DFT results

[r²SCAN] wurtzite Si0.5Ge0.5, uniaxial strain ∥ [1-100]: +1%: volume = 21.4 Å³/atom
[MACE-MPA-0 (machine-learned potential)] rhombohedral NbW (R-3m): volume = 17.6 Å³/atom
[DFT-LDA] tetragonal Pb2ZnS2Te (I4mm): volume = 27.0 Å³/atom
[GGA-PBEsol] orthorhombic NbMoN2 (Pmm2): volume = 10.3 Å³/atom